{"compound": "bcc Co", "method": "DFT-r2SCAN", "states at the Fermi level [per eV per atom]": 0.93}
{"compound": "orthorhombic MgNaRb2Br5", "space_group": "Cmc21, no. 36", "method": "r2SCAN+rVV10", "theoretical band gap [eV]": 4.25}
{"compound": "orthorhombic CaYO4B", "space_group": "Pnma, no. 62", "method": "DFT-r2SCAN", "bulk modulus [GPa]": 102}
{"compound": "monoclinic ReF5", "space_group": "C2/c, no. 15", "method": "DFT-HSE06", "theoretical least direct gap [eV]": 2.65}
{"compound": "tetragonal IrNi3Sc2Ge4", "space_group": "P-4m2, no. 115", "method": "DFT-r2SCAN", "colour CIELAB (L*)": 76, "colour CIELAB (a*)": 2, "colour CIELAB (b*)": 1, "colour CIELAB (C*)": 2}
{"compound": "benavidesite (MnPb4Sb6S14)", "method": "DFT-r2SCAN", "formation energy [eV per atom]": -0.50}
{"compound": "hexagonal RbBaCO3F", "space_group": "P-6m2, no. 187", "method": "DFT-r2SCAN", "electrons per atom (filled shells, O 2p)": 4.9, "band centre from the valence band top (filled shells, O 2p) [eV]": -2.60, "electrons per atom (filled shells, F 2p)": 5.8, "band centre from the valence band top (filled shells, F 2p) [eV]": -2.61}
{"compound": "tetragonal Ga7Pt2Sc", "space_group": "I4/mmm, no. 139", "method": "DFT-r2SCAN", "bulk modulus [GPa]": 109}